Computed values

Crystal & Space group & Method & Remark & E − E(P-62m order, 50% unlike pairs) [meV per atom] \\
\hline
Ge2Pd6Si & P-6, hexagonal & GGA-PBEsol & doubtful: it includes the strain energy of another functional's geometry & 27.68 \\